Computed values

According to PBE+D3(BJ), MoS₂Se₂W (space group No. 187) has an electron effective mass m* of 0.50 m_e.
According to TPSS, ordered Sc₀.₅Al₀.₅N (space group No. 166) (-1% biaxial strain in the (11-20) plane) (remark: doubtful) has an electron effective mass m* of 0.36 m_e.
At the GGA-PBE level, Zn4SeTe3 (space group R3m) shows an electron effective mass m* of 0.07 m_e.
At the GGA-PBEsol level, cubic potassium aluminate shows an electron effective mass m* of 0.43 m_e.
At the vdW-DF2 level, Zr3Si3N8 (space group P-6) shows an electron effective mass m* of 0.51 m_e.
At the MS2 level, Al₂GaN₄Sc (space group No. 8) (at 10 GPa) shows an electron effective mass m* of 0.29 m_e.
At the GGA-PBEsol level, Al₂MgO₆Sn (space group No. 155) (at 12 GPa) shows an electron effective mass m* of 0.34 m_e.
According to GGA-PBE, Sr2TiSnO6 (space group P4/m) (-0.75% biaxial strain in the (110) plane) has an electron effective mass m* of 0.45 m_e.
At the GGA-PBEsol level, Li₂Na₂OS (space group No. 166) shows an electron effective mass m* of 0.38 m_e.
According to optB88-vdW, NbO₈P₂Ta (space group No. 6) has an electron effective mass m* of 1.83 m_e.
According to GGA-PBE, RbI (space group Pm-3m) (on the lattice of CsI) has an electron effective mass m* of 0.31 m_e. Measurements on unstrained RbI (Fm-3m) find an electron mass of 0.72 m_e (polaron mass, cyclotron resonance).
According to GGA-PBEsol, PbMg4S5 (space group I4/mmm) has an electron effective mass m* of 0.47 m_e.
At the r²SCAN level, ordered In₀.₇₅Al₀.₂₅P (space group No. 215) (-2.4% biaxial strain in the (001) plane) shows an electron effective mass m* of 0.18 m_e.
At the LAK level, O₆Sr₂TiZr (space group No. 127) (remark: doubtful) shows an electron effective mass m* of 0.76 m_e.
At the r²SCAN level, ordered Hf₀.₇₅Ti₀.₂₅O₂ (space group No. 65) shows an electron effective mass m* of 1.53 m_e.
According to GGA-PBEsol, ordered In₀.₅Ga₁.₅O₃ (space group No. 146) (+2.4% biaxial strain in the (0001) plane) has an electron effective mass m* of 0.18 m_e.
At the GGA-PBEsol level, CdMgO₆Zn₄ (space group No. 10) (+1.6% biaxial strain in the (001) plane, other dimensions held) shows an electron effective mass m* of 0.17 m_e.
At the GGA-PBE level, ordered CdS₀.₇₅Se₀.₂₅ (space group No. 215) shows an electron effective mass m* of 0.10 m_e.
According to rev-vdW-DF2, ordered SnS₀.₅Se₀.₅ (space group No. 38) (-0.5% biaxial strain in the (001) plane) (remark: doubtful: the gap is so narrow that the bands may be inverted) has an electron effective mass m* of 0.19 m_e.
At the GGA-PBEsol level, a sheet of lead(II) oxide (on the lattice of SnO) (remark: doubtful: it relaxed to a cell whose proportions differ from the given one's by over 8%) shows an electron effective mass m* of 0.33 m_e.
At the GGA-PBE level, WO3 (space group Pm-3m) (-3% uniaxial strain along [001]) (remark: doubtful) shows an electron effective mass m* of 0.24 m_e. When unstrained WO3 (P21/c) is measured, the electron mass is 0.9 m_e (298 K, approximate value).
At the GGA-PBE level, Al₂InMg₂O₈Sc (space group No. 6) (at 3 GPa) shows an electron effective mass m* of 0.37 m_e.
According to GGA-PBE, Ba3HfZr2O9 (space group Cmmm) has an electron effective mass m* of 0.51 m_e.
According to r2SCAN+rVV10, tungsten triselenide (space group No. 61) (remark: doubtful: it relaxed to a cell whose proportions differ from the given one's by over 8%) has an electron effective mass m* of 0.31 m_e.
According to RPBE, Be₂ClN₂Y (space group No. 187) has an electron effective mass m* of 1.08 m_e.
At the GGA-PBEsol level, AlGaIn₄N₆ (space group No. 8) (remark: doubtful: the gap is so narrow that the bands may be inverted) shows an electron effective mass m* of 0.04 m_e.
According to r²SCAN, Pb2ZrSnSe6 (space group Cm) has an electron effective mass m* of 0.61 m_e.
According to PBEsol+D3(BJ), AgLaSeTe (space group No. 14) has an electron effective mass m* of 0.24 m_e.
At the GGA-PBE level, BGaIn₂N₄ (space group No. 6) shows an electron effective mass m* of 0.12 m_e.
At the GGA-PBEsol level, ScLuO3 (space group P3m1) shows an electron effective mass m* of 0.99 m_e.
At the LAK level, HfGeSi2O8 (space group I-4m2) (-3% biaxial strain in the (001) plane, other dimensions held) shows an electron effective mass m* of 0.44 m_e.
According to GGA-PBEsol, C₂SiTi (space group No. 156) (+2% biaxial strain in the (0001) plane) has an electron effective mass m* of 0.84 m_e.